Simulation summary

1. aluminum(110)/cubic copper(I) iodide (110) junction: r²SCAN+rVV10 minimum distance across the interface d_min 2.39 Å, interfacial dipole -0.537 eV
2. Im-3m Nb(110) on Fm-3m CaS(100): r²SCAN+rVV10 with HSE06 band edges (remark: this method failed a lab check: a barrier's change between two metals on one substrate) electron injection barrier 0.225 eV, hole injection barrier 3.17 eV
3. Fm-3m Au(111) on Fm-3m VH2(111): r²SCAN+rVV10 work of separation 2.23 J m⁻², minimum distance across the interface d_min 2.49 Å, work function of Au minus that of VH2 0.624 eV
4. scandium trialuminide (100)/Co2FeAl(100) junction, fit 2: r²SCAN+rVV10 work of separation 5.67 J m⁻², minimum distance across the interface d_min 2.41 Å, work function of ScAl3 minus that of Co2FeAl 0.113 eV
5. tin niobate (100) with a Ba3As2O8(0001) overlayer: r²SCAN+rVV10 with HSE06 band edges valence band offset (Ba3As2O8 relative to SnNb2O6) -1.37 eV, conduction band offset (Ba3As2O8 relative to SnNb2O6) 2.42 eV
6. platinum ditelluride contact to single-layer molybdenum ditelluride: r²SCAN+rVV10 work of separation without relaxation 0.279 J m⁻², vertical separation d_z at the interface 3.71 Å, WF of the contact 4.39 eV, E_vac(with sheet) − E_vac(without sheet) -0.102 eV
7. Cmc21 Sr2Nb2O7(010) on Cmcm Al2TiO5(010): r²SCAN+rVV10 with HSE06 band edges valence band offset (Sr2Nb2O7 relative to Al2TiO5) 0.540 eV, conduction band offset (Sr2Nb2O7 relative to Al2TiO5) -0.129 eV
8. molybdenum trioxide (100)/strontium pyrotantalate (010) junction: r²SCAN+rVV10 work of separation 0.318 J m⁻², minimum distance across the interface d_min 2.73 Å, interfacial dipole -0.241 eV
9. R-3c PrAlO3(10-14) on Pnma LaGaO3(001): r²SCAN+rVV10 work of separation 3.35 J m⁻², minimum distance across the interface d_min 1.89 Å, interfacial dipole -0.00272 eV
10. chromia(0001) with a magnesium titanate (0001) overlayer: r²SCAN+rVV10 with HSE06 band edges valence band offset (MgTiO3 relative to Cr2O3) -2.29 eV, conduction band offset (MgTiO3 relative to Cr2O3) -1.57 eV
11. film of ruthenium(0001) on Ca-terminated calcium stannate (010) (orthorhombic perovskite type): r²SCAN+rVV10 film–substrate separation 2.37 Å
12. Ba2Nb5O9(001)/lithium iodide (100) junction: r²SCAN+rVV10 minimum distance across the interface d_min 2.16 Å, interfacial dipole -1.80 eV
13. thallium(I) oxide (0001) with a potassium chloride (100) overlayer: r²SCAN+rVV10 with HSE06 band edges valence band offset (KCl relative to Tl2O) -2.43 eV, conduction band offset (KCl relative to Tl2O) 3.20 eV
14. TbNiSb(110)/aluminum phosphide (110) junction: r²SCAN+rVV10 work of separation 1.47 J m⁻², minimum distance across the interface d_min 2.34 Å, interfacial dipole -1.10 eV
15. calcium metaniobate (010) with a magnesium niobate (110) overlayer, fit 2: r²SCAN+rVV10 with HSE06 band edges valence band offset (MgNb2O6 relative to CaNb2O6) 0.221 eV, conduction band offset (MgNb2O6 relative to CaNb2O6) 0.118 eV
16. lanthanum fluoride selenide (10-12) with a lead fluoride (111) overlayer, fit 2: r²SCAN+rVV10 with HSE06 band edges valence band offset (PbF2 relative to LaSeF) -2.49 eV, conduction band offset (PbF2 relative to LaSeF) 0.493 eV